r2SCAN+rVV10 predicts that the (02-21) surface of RbBa6SrBi3Te3 in R3 has a surface energy of 0.55 J/m².
r2SCAN+rVV10 gives tetragonal Cs2MgZnAs2 in P-4m2 a magnetic moment of 0.00 μB per atom.
r2SCAN meta-GGA predicts that hexagonal NaHf2TaN4 in P63/mmc has a shear modulus of 118 GPa and a Young's modulus of 292 GPa.
r2SCAN+rVV10 gives cubic LiIrBe2 in Fm-3m a volume of 10.2 Å³ per atom.
HSE06 hybrid DFT predicts that rhombohedral NaHoGe2Te4 in R-3m (remark: 4f levels left out) has a calculated band gap of 1.30 eV.
r2SCAN meta-GGA predicts that triclinic Li3Cu(SO4)2·2H2O in P1 has a magnetic moment of 0.00 μB per atom.
r2SCAN meta-GGA gives a (100)-oriented surface of orthorhombic MgCdPN3 in Pna21 a surface energy of 1.41 J/m².
HSE06 hybrid DFT gives orthorhombic Ba2Sr2Ca2H7Cl4F in Pmm2 a calculated band gap with spin-orbit coupling of 3.48 eV.